Sr3V2O6 (C2/m) was studied in PBE+U, where its net magnetic moment equals 0.36 μB/atom.
Within GGA-PBE, TaNb3N4 (C2/m) is found to have a density of states within about 0.2 eV of the Fermi level of 0.426 states/eV per atom.
Within GGA-PBEsol, Mg3ZnO4 (R-3m) is found to have a lowest optical phonon at the zone centre (negative if imaginary) of 126.2 cm⁻¹, a mean electronic relative permittivity of 3.574, a long-wavelength refractive index (mean over directions) of 1.891 and a birefringence (extraordinary less ordinary index) of -0.018.
LiCuO (I4/mmm) was studied in LDA+U, where its theoretical band gap equals 1.53 eV.
In the lab, MnPd3 (long-period Cu3Au-type superlattice, I4/mmm) shows an ordered moment of 4.1 μB (powder, for Mn, neutron diffraction). MnPd3 (Pm-3m) was studied in DFT-LDA, where its density of states within about 0.2 eV of the Fermi level equals 1.075 states/eV per atom, its mean Fermi velocity equals 3.016 10⁵ m/s, its spin polarisation near the Fermi level equals 13.49 % and its largest spin moment on one atom equals 3.653 μB.
Within LAK, Sn2OF2 (C2/m) (+0.8% biaxial strain in the (100) plane) (remark: doubtful: the cell may not be fully relaxed) is found to have a theoretical smallest direct gap of 2.906 eV.
Within PBE+U, Cd2MnNb2O8 (C2/c) is found to have a largest spin moment on one atom of 4.620 μB.
Within rigid-ion Morse (force field), Ba3Zr2SnO9 (P4/mmm) is found to have a volume of 14.5 Å³/atom.